According to HISS, a C dangling bond (backed by three Si, a C adatom over a second-layer C) with added H near the interface of nitrided SiO2 on the polar faces of 4H-SiC (interface 1, 4H-SiC(0001) (Si face) against nitrided a-SiO₂, site 0.4 Å into the SiO₂) (remark: one site in one model; a lower structure may be missing; the defect moves or rebonds away from this site; the same calculation in HSE06 missed its lab check) has a position of the +1/0 charge transition level relative to the valence-band maximum of 4H-SiC of 0.60 eV.